We ran r2SCAN-D4//ωB97X-D3(BJ) on the gas-phase protolysis Rh(C2H4)2Cp + CH3C(O)OH → Rh(CH3C(O)O)(C2H4)2 + CpH (remark: the same calculation in ωB97M-V missed its lab check on activation energies; part of the path wasn't followed, so the barrier may be higher) and found that its enthalpy of the singlet transition state relative to the separated reactants at 298 K is 76.5 kJ/mol.
When the gas-phase protolysis RuCl2(CO)3 + HI → RuClI(CO)3 + HCl is calculated with ωB97M-V//ωB97X-D3(BJ) (remark: this method missed its lab check on activation energies; the saddle lies below the separated products), the enthalpy of the singlet transition state relative to the separated reactants at 298 K is -71.7 kJ/mol.
We ran r2SCAN-D4//ωB97X-D3(BJ) on MoO₂I₂ + Al(C₂H₅)₃ → MoO₂(C₂H₅)I + Al(C₂H₅)₂I (gas-phase ligand exchange) (remark: not checked against measurements; the saddle lies below the separated products) and found that its enthalpy of the singlet transition state relative to the separated reactants at 298 K is -50.4 kJ/mol.
We ran ωB97M-V//ωB97X-D3(BJ) on the gas-phase protolysis WH2Cp2 + (CH3)2NNH2 → WH(CH3N(CH3)NH)Cp2 + H2 (remark: this method missed its lab check on activation energies) and found that its enthalpy of the singlet transition state relative to the separated reactants at 298 K is 265.5 kJ/mol.